First-principles data

1. neptunium hydride NpH3 in P-3m1, trigonal, +3.6% isotropic strain within the (0001) plane: DFT-r2SCAN (remark: doubtful: the result may have an error that comes from the set-up or the analysis) max. atomic spin moment ms 3.066 Bohr magnetons
2. iron tin fluoride Fe7Sn7F34 in C2/m, monoclinic: DFT (LDA) (remark: not the ground state) max. atomic spin moment ms 4.077 Bohr magnetons